Calculated properties

At the PET-OMat-S+D3(BJ) (machine-learned potential) level, Rb2GeBr2I2(001) surface (space group I4/mmm) (9.1 Å film) shows a surface energy σ of 0.12 J/m^2.
At the r2SCAN+D3(BJ) level, Ca2GeP2(100) surface (space group Cmc2_1) (7.6 Å film) shows a surface energy σ of 0.97 J/m^2.
According to HISS, ZnMg2N2(100) surface (space group I4/mmm) (6.3 Å film) (remark: doubtful: it includes the strain energy of another functional's geometry) has a surface energy σ of 1.69 J/m^2.
At the r2SCAN+SOC level, Mo4TaTi(010) surface (space group Cmmm) (14.3 Å film) (remark: doubtful: it includes the strain energy of another functional's geometry) shows a surface energy σ of 4.05 J/m^2.
According to GGA-PBEsol, ZrHf2N(100) surface (space group Cmmm) (9.6 Å film) has a surface energy σ of 1.95 J/m^2.
According to GGA-PBEsol, CrLa2O6(001) surface (space group C2/c) (16.0 Å film) has a surface energy σ of 0.64 J/m^2.
According to rev-vdW-DF2+U+SOC, Fe2GdB2(101) surface (space group I4/mmm) (13.4 Å film) (remark: doubtful: it includes the strain energy of another functional's geometry) has a surface energy σ of 2.72 J/m^2.
According to SevenNet-0 (machine-learned potential), Au3Lu(100) surface (space group Pmmn) (4.9 Å film) has a surface energy σ of 0.74 J/m^2.
According to HSE, Al3Ga4Ag(010) surface (space group C2/m) (5.8 Å film) (remark: doubtful: it includes the strain energy of another functional's geometry) has a surface energy σ of 0.63 J/m^2.
According to LDA, GaFe2Ti3(110) surface (space group P4/mmm) (8.2 Å film) (remark: doubtful: it includes the strain energy of another functional's geometry) has a surface energy σ of 2.31 J/m^2.
According to LDA, Mg2SSe(010) surface (space group Pmmn) (5.3 Å film) (remark: doubtful: it includes the strain energy of another functional's geometry) has a surface energy σ of 0.53 J/m^2.
At the HSEsol level, Zn3Cu2(100) surface (space group Fdd2) (8.7 Å film) (remark: doubtful: it includes the strain energy of another functional's geometry) shows a surface energy σ of 1.18 J/m^2.
At the PET-OMat-S (machine-learned potential) level, NiFe2As(100) surface (space group I-4) (9.1 Å film) shows a surface energy σ of 1.34 J/m^2.
According to SevenNet-0 (machine-learned potential), Al4InCo5(110) surface (space group P4/mmm) (8.0 Å film) has a surface energy σ of 1.84 J/m^2.
According to HSEsol, the (110) surface of YSc2Al (space group P4mm) (7.0 Å film) (remark: doubtful: it includes the strain energy of another functional's geometry) has a surface energy σ of 1.18 J/m^2.
At the LDA level, the (010) surface of Hf4CN (space group Cmmm) (3.8 Å film) (remark: doubtful: it includes the strain energy of another functional's geometry) shows a surface energy σ of 2.61 J/m^2.
At the LDA level, SnInCu2(001) surface (space group Pmmn) (14.3 Å film) (remark: doubtful: it includes the strain energy of another functional's geometry) shows a surface energy σ of 1.00 J/m^2.
According to HSE, the (100) surface of CoNi3Al3 (space group Imm2) (6.6 Å film) (remark: doubtful: it includes the strain energy of another functional's geometry) has a surface energy σ of 1.83 J/m^2.
At the OFR2 level, ZnMg3Ca(010) surface (space group P2_1/m) (8.5 Å film) (remark: doubtful: it includes the strain energy of another functional's geometry) shows a surface energy σ of 0.77 J/m^2.
According to BEEF-vdW, ZnCaP(110) surface (space group C2/m) (7.4 Å film) (remark: doubtful: it includes the strain energy of another functional's geometry) has a surface energy σ of 0.95 J/m^2.
At the r²SCAN level, InPt2Ti2(100) surface (space group P4/mbm) (11.0 Å film) shows a surface energy σ of 2.04 J/m^2.
According to PET-MAD-S 1.6 (machine-learned potential), ScY3C2Se2(11-20) surface (space group P3m1) (9.1 Å film) has a surface energy σ of 1.43 J/m^2.
At the GGA-PBEsol level, Al3Cu2NiHf2Sc(010) surface (space group Amm2) (22.3 Å film) shows a surface energy σ of 2.29 J/m^2.
According to GGA-PBEsol, Y3CTe(100) surface (space group Cmcm) (7.6 Å film) has a surface energy σ of 1.28 J/m^2.
According to OFR2, Zn8Ag2Ir(010) surface (space group Immm) (10.1 Å film) (remark: doubtful: it includes the strain energy of another functional's geometry) has a surface energy σ of 1.09 J/m^2.
According to HSE, Pd4Te(001) surface (space group P-42_1c) (14.4 Å film) (remark: doubtful: it includes the strain energy of another functional's geometry) has a surface energy σ of 1.20 J/m^2.
At the WC level, NaPSe3(110) surface (space group C2/m) (12.0 Å film) (remark: doubtful: it includes the strain energy of another functional's geometry) shows a surface energy σ of 0.11 J/m^2.
According to LDA, CuSc3(010) surface (space group Immm) (4.8 Å film) (remark: doubtful: it includes the strain energy of another functional's geometry) has a surface energy σ of 1.26 J/m^2.
At the BLYP level, the (010) surface of Ti3C (space group Immm) (12.5 Å film) (remark: doubtful: it includes the strain energy of another functional's geometry) shows a surface energy σ of 1.51 J/m^2.
At the GGA-PBEsol level, CuHfSc(110) surface (space group I4mm) (8.9 Å film) shows a surface energy σ of 1.52 J/m^2.
At the LDA level, TeO2(100) surface (space group Ima2) (10.4 Å film) (remark: doubtful: it includes the strain energy of another functional's geometry) shows a surface energy σ of 0.45 J/m^2.
According to SCAN+rVV10, Sn2NiAuBa(100) surface (space group P4/nmm) (7.0 Å film) (remark: doubtful: it includes the strain energy of another functional's geometry) has a surface energy σ of 0.89 J/m^2.